Within r2SCAN, CrNi14Pt in P4/mmm is found to have a density of electronic states at εF of 1.19 per eV per atom.
Within r2SCAN, Ni2Rh4IrPt2 in C2/m is found to have a density of electronic states at εF of 1.15 per eV per atom.
Ca2Ge4MnPd3 in P-4m2 was studied in r2SCAN, where its density of electronic states at εF equals 0.43 per eV per atom.
Within r2SCAN, Ba3Ge4Pd2 in C2/m is found to have a density of electronic states at εF of 0.41 per eV per atom.
Within r2SCAN, AuPd8Sb2 in C2/m is found to have a density of electronic states at εF of 0.48 per eV per atom.
Within r2SCAN+rVV10, CaLa2YSb4 in P2/m is found to have a density of electronic states at εF of 0.50 per eV per atom.
Within r2SCAN, MgPt5 in Cmmm is found to have a density of electronic states at εF of 0.74 per eV per atom.
Within r2SCAN, GaPt2Ta in P6_3/mmc is found to have a density of electronic states at εF of 0.62 per eV per atom.